[harmonic transition-state theory on optB88-vdW//rev-vdW-DF2] Al(C2H5)Cl* → AlCl* + C2H5* on Al/Sc-terminated Al3Sc(111) (remark: the same calculation in rev-vdW-DF2 missed its lab check on barriers): log10(k_f/s⁻¹) at 200 °C = 0.1, log10(k_f/s⁻¹) at 300 °C = 2.2, log10(k_f/s⁻¹) at 400 °C = 3.6, log10 of the reverse rate constant in s⁻¹ at 300 °C, per site at unit coverages = 6.1
[r2SCAN+rVV10] amorphous SiO2 (OH/Si = 1/6, modeled as Si36O75H6), one H2 molecule, most stable site in a single supercell, center 3.14 Å from the nearest unperturbed host atom, shortest guest–host distance d(H–O) = 2.93 Å (remark: not checked against measurements; the glass is a bond-switching model): incorporation energy relative to the isolated gas species (negative if bound) = -0.13 eV, zero-point correction to the dissolution energy = 0.05 eV